wurtzite-structure AlN with 8.33% of its cation sites occupied by Fe, no applied stress, one SQS realization with cell contents Al₄₄Fe₄N₄₈ | HSE06 on r2SCAN+rVV10 geometries (remark: this method missed its lab check) | calculated VBM–CBM gap (counting any defect levels): 3.07 eV
reaction Ir(EtCp)(cod)* → Ir(cyclo[C(CHCH3)CHCHCHCH])(cod)* + H* on Ir(211) precovered with 7.7 O per nm², 1.82 nm² cell, cod: 1,5-cyclooctadiene | r2SCAN+rVV10//rev-vdW-DF2 (remark: the same calculation in rev-vdW-DF2 missed its lab check on clean surfaces' barriers; the clean surface was searched harder than the layer; it binds differently on the clean surface) | transition-state destabilisation relative to the clean surface, both energies referenced to the gas (positive = less stable): 3.06 eV